Calculated properties

At the the study of adsorption in HSE06 (starting from r²SCAN's structures) level, the (10-11) surface of NbN (P-62m) shows an energy of hydrogen adsorption with the Heyd–Scuseria–Ernzerhof (HSE06) functional of -0.93 eV.
At the the study of adsorption in HSE06 (starting from r²SCAN+rVV10's structures) level, the (011) surface of Ba3VSe5 (Pnma) (slab: large) shows an energy of hydrogen adsorption with the Heyd–Scuseria–Ernzerhof (HSE06) functional of -0.39 eV.
According to the study of adsorption in HSE06 (starting from r²SCAN's structures), the (0001) facet of TiMo2In2C2 (P3m1) has an energy of hydrogen adsorption with the Heyd–Scuseria–Ernzerhof (HSE06) functional of 0.03 eV.
At the the study of adsorption in HSE06 (starting from r²SCAN's structures) level, the (001) surface of Pt8Si3S (P4/nmm) shows an energy of hydrogen adsorption with the Heyd–Scuseria–Ernzerhof (HSE06) functional of -0.48 eV, an energy of sulfur adsorption with the Heyd–Scuseria–Ernzerhof (HSE06) functional of 0.15 eV and a difference in adsorption energies (H minus S) at the HSE06 level of -0.63 eV.
At the the study of adsorption in HSE06 (starting from r²SCAN's structures) level, the (112) surface of Mg3ZnO4 (I4/mmm) shows an energy of hydrogen adsorption with the Heyd–Scuseria–Ernzerhof (HSE06) functional of -0.03 eV.
According to the study of adsorption in HSE06 (starting from r²SCAN's structures), the (110) facet of Hf15Ge16 (Cm) (remark: on one of two sides that nearly tie) has an energy of hydrogen adsorption with the Heyd–Scuseria–Ernzerhof (HSE06) functional of -0.23 eV and a difference in adsorption energies (H minus N) at the HSE06 level of 0.71 eV.
At the the study of adsorption in HSE06 (starting from r²SCAN's structures) level, the (311) surface of TaGe2 (Fddd) shows an energy of hydrogen adsorption with the Heyd–Scuseria–Ernzerhof (HSE06) functional of -0.20 eV, an energy of chlorine adsorption with the Heyd–Scuseria–Ernzerhof (HSE06) functional of -1.60 eV and a difference in adsorption energies (H minus Cl) at the HSE06 level of 1.40 eV.
According to the study of adsorption in HSE06 (starting from r²SCAN's structures), the (110) facet of B2 CuZn has an energy of hydrogen adsorption with the Heyd–Scuseria–Ernzerhof (HSE06) functional of -0.16 eV, a CO adsorption energy (HSE06) of -0.40 eV and an atomic hydrogen adsorption energy minus CO adsorption energy with the HSE06 hybrid functional of 0.24 eV.
According to the study of adsorption in HSE06 (starting from r²SCAN's structures), the (01-18) facet of Y2Mg2NiCuBi4 (R3m) (remark: on one of two sides that nearly tie) has an energy of hydrogen adsorption with the Heyd–Scuseria–Ernzerhof (HSE06) functional of -0.12 eV.
According to the study of adsorption in HSE06 (starting from r²SCAN+rVV10's structures), the (10-11) surface of Co2Sn3Te3 (R-3) has an energy of hydrogen adsorption with the Heyd–Scuseria–Ernzerhof (HSE06) functional of -0.19 eV.
At the the study of adsorption in HSE06 (starting from r²SCAN+rVV10's structures) level, the (001) facet of NbV3O10 (P-4m2) shows an energy of hydrogen adsorption with the Heyd–Scuseria–Ernzerhof (HSE06) functional of -0.98 eV.
At the the study of adsorption in HSE06 (starting from r²SCAN's structures) level, the (010) facet of Cu2NiGe (Pmmn) shows an energy of hydrogen adsorption with the Heyd–Scuseria–Ernzerhof (HSE06) functional of -0.52 eV.
According to the study of adsorption in HSE06 (starting from r²SCAN's structures), the (11-20) facet of RbWF6 (rubidium hexafluorotungstate(V)) (R-3) (slab: large) has an energy of hydrogen adsorption with the Heyd–Scuseria–Ernzerhof (HSE06) functional of 0.66 eV.
At the the study of adsorption in HSE06 (starting from r²SCAN's structures) level, the (010) facet of ordered Mg0.25Cd0.75O (Pmn21) (slab: large) (remark: at this coverage) shows an energy of hydrogen adsorption with the Heyd–Scuseria–Ernzerhof (HSE06) functional of -0.68 eV.
According to the study of adsorption in HSE06 (starting from r²SCAN+rVV10's structures), the (0001) facet of InP3 (indium triphosphide) (R-3m) has an energy of hydrogen adsorption with the Heyd–Scuseria–Ernzerhof (HSE06) functional of -0.02 eV, a CH3 adsorption energy (HSE06) of 0.39 eV and an atomic hydrogen adsorption energy minus CH3 adsorption energy with the HSE06 hybrid functional of -0.41 eV.
According to the study of adsorption in HSE06 (starting from r²SCAN's structures), the (0001) facet of CoNi2Si6 (P-3m1) has an energy of hydrogen adsorption with the Heyd–Scuseria–Ernzerhof (HSE06) functional of 0.11 eV, an energy of sulfur adsorption with the Heyd–Scuseria–Ernzerhof (HSE06) functional of -0.58 eV and a difference in adsorption energies (H minus S) at the HSE06 level of 0.69 eV.